Computed values

Task: estimate the PBEsol on HSE06 geometries result for an Al substitutional on Y (Al_Y) in bixbyite Y2O3 (charge -1, spin 1/2, on the Y site with 6 O at a mean 2.28 Å, about C1 symmetry, nucleus: O with 4 Y at 2.21 to 2.37 Å, 2.37 Å from the atom with the most spin).
Answer: a_iso(¹⁷O) -14.8 MHz, ¹⁷O anisotropic hfi parameter (A∥ − a)/2 -2.19 MHz, ¹⁷O quadrupole coupling constant -0.79 MHz and site spin magnetisation (Voronoi-cell integration) 0.049 electrons

Task: estimate the DFT (r2SCAN) result for an O atom (bonded to 3 Ga; 2.56 Å from the defect) at an O vacancy holding one H (charge -1; as H on metal; the missing O was bonded to 3 Ga; nearest metals Ga at 1.8 Å, Ga at 1.8 Å, Ga at 2.0 Å, Ga at 3.3 Å and Ga at 3.6 Å) in amorphous indium-gallium oxide (1:5 In:Ga) (remark: such values missed their lab check; a learned potential made the glass; metals trap two of the electrons, and in HSE06 such forms are almost never as stable as charge +1).
Answer: ¹⁷O QCC (C_Q) 5.71 MHz and asymmetry parameter η of the electric field gradient tensor 0.28